Q: What does r2SCAN+rVV10 shifted to the HSE06 gap give for rhombohedral PmAgNa2Br6 (space group R3)?
A: The n(0) is 1.85, the optical dielectric constant is 3.41, the RI at 589 nm is 1.89, the birefringence Δn at long wavelengths is 0.000, the birefringence (λ = 589 nm) is 0.001 and the Abbe's number is 27.

Task: estimate the r²SCAN result for cubic GaAuTi (space group F-43m).
Answer: CBM effective mass 0.91 m0

Task: estimate the r²SCAN result for tetragonal Sn4GaPt3Y2 (space group P-4m2).
Answer: electronic DOS at the Fermi energy 0.24 per eV per atom

Q: What does r²SCAN give for skutterudite Ru4LaP12?
A: The La 5d orbital occupancy per atom is 2.1, the barycentre of the filled part of the La 5d band referenced to the Fermi energy is -4.13 eV, the La 4f orbital occupancy per atom is 0.3, the barycentre of the filled part of the La 4f band referenced to the Fermi energy is -1.87 eV, the Ru 4d orbital occupancy per atom is 7.4 and the barycentre of the filled part of the Ru 4d band referenced to the Fermi energy is -2.36 eV.

Task: estimate the HSE result for trigonal ULi4K2O6 (space group P-3m1).
Answer: theoretical smallest direct gap 4.20 eV, theoretical fundamental gap including spin–orbit effects 3.69 eV and theoretical minimum direct band gap with spin-orbit coupling 3.84 eV

Q: What does r²SCAN give for tetragonal Al2Ir2Y (space group I4/mmm)?
A: The spectral reflectance R(λ) at 450 nm is 54 %, the spectral reflectance R(λ) at 550 nm is 57 %, the spectral reflectance R(λ) at 633 nm is 57 % and the spectral reflectance R(λ) at 650 nm is 58 %.

Task: estimate the r2SCAN+U shifted to the HSE06 gap result for AcCrGeO6 (space group P-31c).
Answer: n(0) 2.23, optical dielectric constant 4.97, RI at 589 nm 2.43, birefringence Δn at long wavelengths 0.022, birefringence (λ = 589 nm) 0.041 and E_onset (direct absorption, α = 1/μm) 2.43 eV

Q: What does r²SCAN give for 6H-perovskite Ru2BiBa3O9?
A: The maximum sphere-projected spin moment is 1.38 μB and the energy of the most stable non-altermagnetic spin configuration with respect to the most stable altermagnetic one is -129 meV per magnetic atom.

Q: What does r2SCAN shifted to the HSE06 gap with spin–orbit coupling give for triclinic Rb2U3O20I4 (space group P-1)?
A: The E_onset (direct absorption, α = 1/μm) is 3.70 eV, the theoretical absorption edge offset above Eg is 0.09 eV, the E_onset (direct absorption, α = 10/μm) is 4.34 eV, the 589 nm absorption coefficient due to k-conserving transitions is 0.00 per μm and the ideal solar cell efficiency for a 0.5 μm thick absorber with direct absorption only is 0.5 %.

Q: What does HSE give for cubic YLiCs2F6 (space group Fm-3m)?
A: The theoretical smallest direct gap is 9.65 eV and the theoretical fundamental gap including spin–orbit effects is 9.57 eV.

Q: What does r²SCAN give for Ir2Ga2Si (space group P-3m1)?
A: The unscreened Drude plasma energy is 5.91 eV, the minimum principal-axis bare plasma energy ħω_p,min is 4.79 eV, the lowest plasmon energy is 20.67 eV, the total solar absorptance of an opaque surface is 46 %, the visible transmittance T_vis at a film thickness of 10 nm is 41 % and the width of the energy range where the principal components of Re ε differ in sign is 0.00 eV.

Q: What does r2SCAN+rVV10 shifted to the HSE06 gap give for monoclinic AgYBaSe3 (space group P21/m)?
A: The refractive index n at 37° from [100] (λ = 589 nm) is 2.69, the index of refraction at 589 nm for light polarized 53° from the c-axis is 2.75 and the RI at 589 nm (along b) is 2.79.